Task: estimate the CHGNet 0.3.0 (machine-learned potential) result for zinc blende InP (F-43m, cubic) (-1% (110) biaxial strain).
Answer: energy difference ΔE with respect to the unstrained lattice 0.581 meV/atom and direction-averaged in-plane stress σ_ip (positive for tension) -0.282 GPa

Q: What does DFT-PBEsol give for chalcopyrite InAgS2 (I-42d, tetragonal) (shear strain of +3% between the [100] and [001] directions)?
A: The energy difference ΔE with respect to the unstrained lattice is 1.547 meV/atom and the shear stress τ is 0.695 GPa.

Task: estimate the MACE-MPA-0 (machine-learned potential) result for LaGaSe2 (P21) (+1% biaxial strain in the (001) plane).
Answer: energy difference ΔE with respect to the unstrained lattice 1.734 meV/atom and direction-averaged in-plane stress σ_ip (positive for tension) 1.074 GPa

Q: What does SevenNet-0 (machine-learned potential) give for IrO2 (P4_2/mnm, tetragonal) (ε = +3% along [001], all other strain components zero)?
A: The energy difference ΔE with respect to the unstrained lattice is 13.98 meV/atom and the uniaxial stress (+ tensile, − compressive) is 13.09 GPa.

Q: What does PET-MAD-S 1.6 (machine-learned potential) give for CsYHgF6 (P312) (+2% uniaxial strain along [0001], other dimensions held)?
A: The energy difference ΔE with respect to the unstrained lattice is 0.641 meV/atom and the uniaxial stress (+ tensile, − compressive) is 0.443 GPa.

Q: What does rSCAN give for IrAsTe (Pmn21) (+2% biaxial strain in the (100) plane, other dimensions held)?
A: The energy difference ΔE with respect to the unstrained lattice is 16.49 meV/atom and the direction-averaged in-plane stress σ_ip (positive for tension) is 6.053 GPa.

Q: What does optB88-vdW give for Pb4SSe2Te (P2/m) (+0.8% biaxial strain in the (001) plane)?
A: The energy difference ΔE with respect to the unstrained lattice is 0.833 meV/atom and the direction-averaged in-plane stress σ_ip (positive for tension) is 0.533 GPa.

Q: What does DFT (LDA) give for wurtzite ZnTe (-0.75% axial strain in the [11-20] direction)?
A: The energy difference ΔE with respect to the unstrained lattice is 0.379 meV/atom and the uniaxial stress (+ tensile, − compressive) is -0.554 GPa.

Q: What does HISS give for Co2TaMg (P4/mmm, tetragonal) (+0.8% (001) biaxial strain) (remark: doubtful)?
A: The energy difference ΔE with respect to the unstrained lattice is 1.424 meV/atom and the direction-averaged in-plane stress σ_ip (positive for tension) is 1.931 GPa.

Q: What does DFT (LDA) give for PbO (I4/m, tetragonal) (shear strain of +3.6% between the [100] and [001] directions)?
A: The energy difference ΔE with respect to the unstrained lattice is 0.532 meV/atom and the shear stress τ is 0.228 GPa.

Q: What does GFN1-xTB (tight binding) give for Ge3Si6C (Cm, monoclinic) (-3% axial strain in the [001] direction)?
A: The energy difference ΔE with respect to the unstrained lattice is 8.618 meV/atom and the uniaxial stress (+ tensile, − compressive) is -4.453 GPa.

Task: estimate the r2SCAN+D3(BJ) result for ordered AlP0.6Sb0.4 (R3m, rhombohedral) (-1.5% (10-10) biaxial strain).
Answer: energy difference ΔE with respect to the unstrained lattice 5.219 meV/atom and direction-averaged in-plane stress σ_ip (positive for tension) -2.389 GPa

Task: estimate the DFT-PBEsol result for Cu4BaAs2 (Cmmm, orthorhombic) (+2.4% (100) biaxial strain) (remark: doubtful).
Answer: energy difference ΔE with respect to the unstrained lattice 9.067 meV/atom

Q: What does BEEF-vdW give for BaGa (R-3m) (+3% uniaxial strain along [11-20])?
A: The energy difference ΔE with respect to the unstrained lattice is 3.610 meV/atom and the uniaxial stress (+ tensile, − compressive) is 0.908 GPa.

Q: What does DFT-r2SCAN give for AlGaInN3 (P3m1, trigonal) (-1% axial strain in the [0001] direction)?
A: The energy difference ΔE with respect to the unstrained lattice is 1.397 meV/atom and the uniaxial stress (+ tensile, − compressive) is -3.470 GPa.

Task: estimate the SevenNet-l3i5 (machine-learned potential) result for Ta2Si3C5 (P3m1, trigonal) (-1.5% axial strain in the [0001] direction).
Answer: energy difference ΔE with respect to the unstrained lattice 2.573 meV/atom and uniaxial stress (+ tensile, − compressive) -4.582 GPa